DFT results

| crystal | case | theory | shortest Ir–Ir bond length [Å] | largest bond length d(Ir–Ir) [Å] | bond length between surface Ir and adsorbate N [Å] |
|---|---|---|---|---|---|
| adsorbate-free Ir(111) | surface Ir atom (bonded to 9 Ir, and to N of the adsorbate; level with the adsorbate-free surface's top heavy atom) beside intact adsorbed pyrrole, coverage 0.98 per nm² | r2SCAN+rVV10 | 2.68 | 2.77 | 2.14 |